MgCu2SiSSe3 (Cm) was studied in PET-MAD-S 1.6 (machine-learned potential), where its bulk modulus K equals 66 GPa.
Within PET-OMAD-S+D3(BJ) (machine-learned potential), LiCd2InSe4 (I-42m) is found to have a bulk modulus K of 45 GPa.
In3NiAl3Ge2 (P-62m) was studied in DFT (PBEsol), where its bulk modulus K equals 77 GPa.
Within SevenNet-l3i5 (machine-learned potential), MgCdZn4O6 (P3m1) is found to have a bulk modulus K of 122 GPa.
CoNiAg2 (P-6m2) was studied in EAM (force field), where its bulk modulus K equals 134 GPa.
Within SOGGA, Co3GaC (Pm-3m) is found to have a bulk modulus K of 264 GPa.
PbNbO3 (Pm-3m) was studied in DFT (PBEsol), where its bulk modulus K equals 196 GPa.
ThRhAs (F-43m) was studied in DFT (PBEsol), where its bulk modulus K equals 134 GPa.